Computed values

We ran HSE06 hybrid DFT on germanium incorporated on the indium sublattice (Ge_In) in Au2InAl3 in P-4m2 (sublattice concentration 1/4) and found that its density of states within about 0.4 eV of the Fermi level is 0.246 states/eV per atom.
We ran r2SCAN+SOC on the (100) surface of PtIn5 in P21/m (4.2 Å thin film) and found that its density of states within about 0.4 eV of the Fermi level is 0.597 states/eV per atom.
We ran DFT (PBEsol) on InAlS2 in I4/mcm (remark: without LO-TO splitting) and found that its highest zone-center phonon is 507 cm⁻¹.
When indium incorporated on the manganese sublattice (In_Mn) in Ca2MnO3 in P-3m1 (sublattice concentration 1/4) is calculated with DFT (PBEsol) (remark: doubtful), the net spin moment of the cell is 14.04 μB.
We ran DFT (PBEsol) on germanium incorporated on the phosphorus sublattice (Ge_P) in In4N2PAs in P3m1 (sublattice concentration 1/4) and found that its density of states within about 0.4 eV of the Fermi level is 0.163 states/eV per atom.
We ran r2SCAN+rVV10 on NbWMo2Se8 in Imm2 (remark: doubtful: the cell's symmetry or starting geometry may have kept it from a lower structure) and found that its density of states within about 0.4 eV of the Fermi level is 0.261 states/eV per atom.
We ran MACE-MPA-0 (machine-learned potential) on nitrogen incorporated on the oxygen sublattice (N_O) (4-fold site) in sodium uranate(V) in Pnma (sublattice concentration 1/24) and found that its substitution energy is 3.57 eV.
We ran r2SCAN meta-GGA on the (100) surface of Ag8In3 in C2/m (4.5 Å film) and found that its surface energy is 0.94 J/m².
We ran B1WC on Ti4Fe2PdPtSb4 in I-4 and found that its calculated band gap is 1.59 eV.
When Ba5SSe4 in Immm is calculated with GAM (remark: doubtful), the electron effective mass is 0.45 electron masses.
We ran HSE06 hybrid DFT on antimony incorporated on the selenium sublattice (Sb_Se) (site 4 of 6) in a sheet of Hf4ZrS4Se6 (doped with 16.7% antimony) and found that its calculated gap between filled and empty levels is 0.000 eV.
We ran DFT (PBEsol) on the (110) surface of MoNi2Al in P4/mmm (3.8 Å thin film) and found that its density of states within about 0.2 eV of the Fermi level is 0.827 states/eV per atom.